Calculated properties

According to DFT (PBEsol), Bi2CaS3O [Cm] has a formation energy of -1.08 eV/atom.